Simulation summary

Task: estimate the r2SCAN result for Zn7Ni2Ca3 [R-3m].
Answer: imaginary dielectric function ε2 (interband only) at 0.5 eV 134, imaginary dielectric function ε2 (interband only) at 0.75 eV 63, imaginary dielectric function ε2 (interband only) at 1 eV 34, imaginary dielectric function ε2 (interband only) at 1.25 eV 28, imaginary dielectric function ε2 (interband only) at 1.5 eV 22 and imaginary dielectric function ε2 (interband only) at 2 eV 14

Q: What does r2SCAN give for Zn3MgFr2F12 [R-3m]?
A: The zz component of the Fr electric-field-gradient tensor in its principal axis system is -0.06 ×10²¹ V/m², the electric field gradient asymmetry η at the francium nucleus is 0.00, the zz component of the Mg electric-field-gradient tensor in its principal axis system is 0.22 ×10²¹ V/m², the electric field gradient asymmetry η at the magnesium nucleus is 0.00, the Mg quadrupolar coupling constant CQ (absolute value) is 1.08 MHz and the maximum magnesium nuclear quadrupole resonance (NQR) frequency is 0.324 MHz.

Task: estimate the r2SCAN result for PtPdLa2O6 [C2/m].
Answer: effective mass of electrons 1.20 m_0

Q: What does r2SCAN give for K6GeBr8 [R-3]?
A: The r2SCAN Eg w/o SOC is 3.97 eV.

Task: estimate the r2SCAN result for Mg3Si2 [P4_32_12].
Answer: mean Bader charge on magnesium atoms 1.54 e and mean Bader charge on silicon atoms -2.31 e

Task: estimate the HSE06 result for IrNiBiO6 [P4_2nm].
Answer: calculated lowest direct bandgap 1.40 eV

Task: estimate the r2SCAN result for Ba2Zn3 [Cmce].
Answer: intensity reflection coefficient at 450 nm 57 %, intensity reflection coefficient at 550 nm 54 %, intensity reflection coefficient at 633 nm 56 % and intensity reflection coefficient at 650 nm 56 %

Q: What does r2SCAN+rVV10 give for BiGaIn [I4mm]?
A: The imaginary dielectric function ε2 (interband only) at 3 eV is 9.5 and the imaginary dielectric function ε2 (interband only) at 5 eV is 2.2.

Task: estimate the r2SCAN+rVV10 result for K2La6OsI12 [P21/c].
Answer: 3p orbital population per K atom (occupied states) 6.0, barycentre of the filled part of the K 3p band referenced to the valence band edge Ev -15.84 eV, 5d orbital population per La atom (occupied states) 2.0, 4f orbital population per La atom (occupied states) 0.2, barycentre of the filled part of the La 4f band referenced to the valence band edge Ev -2.60 eV and 5d orbital population per Os atom (occupied states) 6.8

Task: estimate the r2SCAN result for Al2Rh3V [P4/mmm].
Answer: zz component of the V electric-field-gradient tensor in its principal axis system 1.01 ×10²¹ V/m², electric field gradient asymmetry η at the vanadium nucleus 0.01, V quadrupolar coupling constant CQ (absolute value) 1.27 MHz, maximum vanadium nuclear quadrupole resonance (NQR) frequency 0.272 MHz, zz component of the Al electric-field-gradient tensor in its principal axis system -0.27 ×10²¹ V/m² and electric field gradient asymmetry η at the aluminum nucleus 0.06

Task: estimate the r2SCAN+rVV10 result for AgXe2F10P [I4/mcm].
Answer: calculated lowest direct bandgap 1.84 eV and calculated SOC-corrected band gap 1.65 eV

Q: What does r2SCAN give for Zn4PdSc5 [P4/mmm]?
A: The ρλ along the worst axis is 16.6 ×10⁻¹⁶ Ω m².